Calculated properties

crystal	space group	case	functional	remark	result
a-TeO₂	-	reaction Te-O + H2O → Te-OH + H-O of one molecule with one Te-O bond, one bond selected for low ETS, r = 2.11 Å, CN(attacked Te) = 4 O, CN(leaving O) = 2 Te, θ(Te–O–Te) = 125°	transition-state theory on r2SCAN+rVV10	not checked against measurements; a learned potential made the glass; other bonds change too; no tunnelling or back reaction	pre-exponential factor including the ZPE term at 25 °C (log10 of the value in s⁻¹) 14.7; log10 of the reaction rate constant k in s⁻¹ at 400 °C, starting from the molecular precursor state beside the bond 9.2; log10 per-bond rate (s⁻¹, equilibrated with 1 bar of gas, 400 °C) 4.4; pre-exponential factor including the ZPE term at 400 °C (log10 of the value in s⁻¹) 13.7; log10 of the reaction rate constant k in s⁻¹ at 900 °C, starting from the molecular precursor state beside the bond 10.9; log10 per-bond rate (s⁻¹, equilibrated with 1 bar of gas, 900 °C) 4.7
F-for-OH exchanged (3.6 nm⁻²) reconstructed amorphous Al₂O₃ with OH	-	recoil ejection of AlF from the surface, outward-normal kick to the whole AlF group incl. shared ligands, 4 Al-O and 1 F-Al bonds to the surface, Al 2.39 Å below the highest atom, 1.11 nm² cell, 0 K, one trajectory, 28.56 eV recoil	r2SCAN molecular dynamics	a learned potential made the glass	spin magnetic moment within the atom-centered spheres of the AlF at 42.89 fs into the trajectory 0.16 Bohr magnetons; spin magnetic moment within the atom-centered spheres of the AlF at 51.81 fs into the trajectory 0.33 Bohr magnetons; spin magnetic moment within the atom-centered spheres of the AlF at 63.55 fs into the trajectory 0.11 Bohr magnetons; spin magnetic moment within the atom-centered spheres of the AlF at 74.8 fs into the trajectory 0.09 Bohr magnetons; spin magnetic moment within the atom-centered spheres of the AlF at 87.94 fs into the trajectory 0.08 Bohr magnetons
GaSb	-	Pt substituting for Ga (PtGa)	HSE06 hybrid DFT	an unsure finite-size correction; spin-orbit coupling matters here, and is left out; less sure for a partly filled d or f shell	acceptor ionization energy (-/0) 0.33 eV; acceptor level (-/0) below Ec 0.55 eV
aqueous deprotonation with ligand loss [Ru(C₂HO₄)(H₂O)₅]⁺ → [Ru(C₂O₄)(H₂O)₄] + H₂O + H⁺	-	ligand, in any protonation state: oxalate	ωB97M-V/SMD//B3LYP-D4 with 12 explicit outer waters	this method missed its lab check; the method's mean absolute error on like measurements is 1.6 log units	−log₁₀ Ka (T = 25 °C) 0.9; ΔrG⦵(25 °C) 5.1 kJ/mol
Si(100)-(2×1) with a monolayer of hydrogen (one H on every dimerized Si)	-	reaction Si-H* + Zr(NEtMe)4 → Si-NEtMe* + ZrH(NEtMe)3 (ligand's swap with surface hydrogen), in-plane supercell area of 1.18 nm²	r2SCAN+rVV10	not checked against measurements; the saddle covers only part of the step	overall activation energy (maximum energy increase from any state to any later state, including desorption) 1.30 eV
Re	No. 194	vacancy-assisted Au migration, replacing rhenium, with a rhenium-site vacancy as its partner	RPBE on r2SCAN geometries	the same calculation in r2SCAN missed its lab check on differences between solutes	activation energy of diffusion with equilibrium vacancies 4.64 eV; Q at fixed vacancy concentration 1.51 eV
aqueous conversion of [Sn(HPO4)(OH)(H2O)]⁻ (distorted trigonal pyramidal, singlet, ligand bound by 1 phosphoryl O, protonated at phosphoryl O) to [Sn(H2PO4)(OH)2]⁻ (trigonal pyramidal, singlet, ligand bound by 1 phosphoryl O, protonated at phosphoryl O ×2)	-	balanced by liquid water; ligand, in any protonation state: phosphate	r2SCAN-D4/SMD//B3LYP-D4 with no outer waters	not checked against measurements	standard ΔG at 25 °C -7.4 kJ/mol
surface obtained by adding 3.1 HF units per nm² to clean Ge(100) with p(2×2) dimer buckling	-	recoil ejection of GeF from the surface, COM kick to GeF along the outward normal, 3 Ge-Ge bonds to slab, group's Ge at depth 1.66 Å from topmost atom, A_cell = 1.28 nm², T = 0 K	r2SCAN meta-GGA	-	⟨d(Ge-Ge)⟩ to the surface before the kick 2.47 Å; intragroup Ge-F bond length before the kick 1.78 Å; net Bader charge on the group before the kick -0.06 e
amorphous InGaZnO4 with 6.9 OH per nm²	-	band of the Si-H stretch of SiH2 bonded to N and O (the lower in wavenumber of 2 such; one mode per cell) at the reacting site before the step O-SiH2(NHtBu)* + H2O → O-SiH2(OH)* + tBuNH2 (earlier: SiH2(NHtBu)2 binds at O-H and loses NHtBu as tBuNH2), 1.2 nm² cell	r2SCAN+rVV10	one small patch, and a learned potential made the glass	avg. bond length (stretching bonds) 1.493 Å; Cartesian spring constant between the bonded atoms along the internuclear axis 15.3 eV/Å²
OH-terminated m-ZrO₂(1̄11) (4.5 bridging OH nm⁻²)	-	surface Zr atom (bonded to 8 O; 1.9 Å below the adsorbate-free surface's top heavy atom) beside intact adsorbed CF3COOH, coverage 0.75 × 10¹⁴ cm⁻²	r2SCAN ΔSCF on r2SCAN+rVV10 geometries	its lab check passed, but had no case like this; its calibration, in a metal, may not carry over; at best metastable, as a reacted form is lower; a bond of the surface opens; less sure for a transition metal in a compound	BE(Zr 3d5/2) relative to E_vac of the surface prior to adsorption (single-line experimental calibration) 186.31 eV
ZrC	No. 225	stretched along [100], otherwise unconstrained	r2SCAN meta-GGA	past the first instability in r2SCAN	strain perpendicular to both the pulling direction and [010] at 25% axial extension -2.7 %; strain perpendicular to both the pulling direction and [010] at 27.5% axial extension -2.9 %
clean β-Ga₂O₃ (010) surface	-	ordered monolayer of the sulfonic acid C10H5F17O3S (R-SO3H → RSO3* + H*, R = 1H,1H,2H,2H-perfluorodecyl, H* on a surface anion), 2-molecule cell, 2.91 molecules/nm²	BEEF-vdW on rev-vdW-DF2 geometries	not checked against measurements; the uncoated surface has a lower, rebuilt form	SAM formation energy per molecule vs the unfunctionalized surface and gas-phase precursor (negative if exothermic) -3.27 eV